Calculated properties

## MgMn3CrO8 (Cm)
the filling of voids (a learned potential's choice of filling) results
number of Li atoms inserted per formula unit: 1

## MgFeF6 (P-1), element: Li
the filling of voids (a learned potential's choice of filling) results
number of Li atoms inserted per formula unit: 1